Computed values

amorphous Ga-Zn oxide (Ga:Zn = 1:1), O atom (neighbours Ga at 1.79 Å (which has 4 O), Zn at 1.96 Å (4 O), Zn at 1.99 Å (4 O)), defect-free, quenched sample 4, 1 eV broadening, energy scale calibrated to ZnO's measured peak
functional: r2SCAN with a full core hole
remark: such values missed their lab check; a learned potential made the glass
O K-edge absorption onset at a cross section of 0.25 Mb: 531.99 eV
center of mass of the O K-edge XAS spectrum between 528 and 548 eV: 538.57 eV
energy of the 1st of 4 peaks in the oxygen K-edge X-ray absorption spectrum: 534.7 eV
O K-edge absorption peak energy (2nd of 4 peaks): 538.3 eV
O K-edge XAS peak energy E_peak (3rd of 4): 544.0 eV
O K-edge XAS peak position (4th of 4 peaks): 546.4 eV